| Compound | Space group | Theory | Remark | Result |
|---|---|---|---|---|
| Ru-Pt compound RuPt | P4/nmm, No. 129 | RPA@PBEsol | doubtful: it includes the strain energy of another functional's geometry | formation energy -0.03 eV/atom |
| lanthanum gold fluoride (LaAuF6) | Fm-3m, No. 225 | DFT (r2SCAN) | without LO-TO splitting | highest zone-center phonon 554 cm-1 |